MgHg4SeTe4 (Imm2), (100) surface, 9.1 Å film by r²SCAN => ionization energy 5.23 eV
AgH3NBr (010) (P21/m, No. 11), 14.8 Å slab by r2SCAN+D3(BJ)-ATM => ionization energy 5.42 eV
ordered In0.2Ga0.8As0.2Sb0.8 (100) (Imm2, No. 44), 8.7 Å slab by HSE => ionization energy 5.03 eV
hexagonal lanthanum oxide (10-11), 5.9 Å slab by r²SCAN => ionization energy 3.12 eV
ordered MoSe1.5Te0.5 (P2/m, No. 10), isolated sheet, 2 layers thick by r2SCAN+D3(BJ) => ionization energy 4.75 eV
LiIrF6 (10-10) (R-3, No. 148), 4.5 Å slab by r²SCAN => ionization energy 7.90 eV
Ga2AlP3 (100) (C2, No. 5), 5.8 Å slab by DFT-LDA => ionization energy 5.68 eV
Al2VO5 (Cmcm), (001) surface, 4.8 Å film by HSE => ionization energy 5.57 eV
ordered AlP0.6As0.4, (010) slab, parent-cubic {110} orientation, with a thickness of about 8 Å by r²SCAN => ionization energy 5.85 eV
ordered Hf0.75Ti0.25Se2 (P2/m, No. 10), isolated sheet, 1-layer-thick film by HSE06+D3 => ionization energy 5.91 eV
CdZn4S2Se3 (R3m), (11-20) surface, 7.9 Å film by GGA-PBEsol => ionization energy 5.83 eV
WC-type ZrSe (11-20), 15.9 Å slab by HSE => ionization energy 3.45 eV
RbLiSe (100) (P4/nmm, No. 129), 6.8 Å slab by HSE => ionization energy 4.58 eV
Cs2SiH6 (11-20) (P-3m1, No. 164), 8.6 Å slab by EV93 => ionization energy 3.65 eV
RhTeBr (P21/m, No. 11), isolated sheet, 2 layers thick by r2SCAN+D3(BJ) => ionization energy 6.10 eV
ordered Pb2CdS1.5Se1.5 (010) (C2/m, No. 12), 6.2 Å slab by HISS+SOC (remark: doubtful: the k-points may have missed a band edge, or a crossing of bands) => ionization energy 4.95 eV
RbHgF2Br (P21/m), (010) surface, 4.8 Å film by HSE => ionization energy 7.04 eV
SrCaHgAs2 (Cmc21), (110) surface, 12.7 Å film by GGA-PBEsol => ionization energy 3.15 eV
Ba2AgAuAs2 (11-20) (P-6m2, No. 187), 4.5 Å slab by r2SCAN+SOC => ionization energy 3.26 eV
SnGe2 (Imma), (110) surface, 8.0 Å film, hydrogen-capped by HSE => ionization energy 5.09 eV
Cd2ZnSeTe2 (100) (Cmc21, No. 36), 19.8 Å slab by r²SCAN => ionization energy 5.62 eV
HfP2O6F2 (P-3m1, No. 164), isolated sheet, 1-layer-thick film by MGGAC => ionization energy 8.70 eV
ScSCl (Pmmn), sheet, 2 layers by rev-vdW-DF2 => ionization energy 6.88 eV
IrPTe (001) (P213, No. 198), 15.1 Å slab by TPSS => ionization energy 4.91 eV